Crystal, Symmetry, Functional, Wavelength (dip in reflectance) [nm], Reflectance (dip in reflectance) [%]
LaTiPt2Cu, I-4m2, r2SCAN, 630, 48
SrPtZnSi2, I-4m2, r2SCAN, 690, 34
Sc3MgPd4, R-3m, r2SCAN, 430, 27
Y5Pd2Te, I4/mcm, r2SCAN, 420, 31
Hf2Ru5AlB2, P4/mbm, r2SCAN, 660, 41
Co4Ni, Immm, r2SCAN, 460, 57
MoZn2Al, P4/mmm, r2SCAN, 500, 38
Mg3Ni2Pd, P4/mmm, r2SCAN, 480, 50
Ti6IrAu, Pm-3, r2SCAN, 410, 43
Hf6Rh5Zn, Immm, r2SCAN, 480, 34
ThPa2O6, P-3m1, r2SCAN, 560, 5
TaNi3S4, P-43m, r2SCAN, 580, 12
Ir3Zn2Ga, Cmmm, r2SCAN, 650, 37
Y6PtTe5, C2/m, r2SCAN+rVV10, 490, 25
Ti4C2AsS, P-6m2, r2SCAN, 710, 48
ZrNi2Ge2, P4/nmm, r2SCAN, 520, 47
LaAgGa, Pmma, r2SCAN, 620, 47
Ga3Sn, Cmcm, r2SCAN, 570, 84
La3Pt2In3, P-62m, r2SCAN, 430, 40
Sc2ZrIr, Pnma, r2SCAN, 430, 41
SmAu2Si2, I4/mmm, r2SCAN, 630, 49
Sc6WTe2, P-62m, r2SCAN, 520, 44
Ba2BiSe4, Pbam, r2SCAN+rVV10, 730, 13
La3Rh2Pd2Ge4, Immm, r2SCAN, 390, 39
Ca2Ir2Sn, Immm, r2SCAN, 510, 41
antiperovskite Mn3AgN, Pm-3m, r2SCAN, 480, 42
Sr2MgAu4Si3, P-4m2, r2SCAN, 690, 49
BaMg2Ir, Cmcm, r2SCAN, 480, 49
YbIrSn, P-62m, r2SCAN, 440, 43
Au2SiBi, R-3m, r2SCAN, 520, 75
ZrRhIrAl, F-43m, r2SCAN, 500, 32
La4Al3O10, I4/mmm, r2SCAN, 570, 10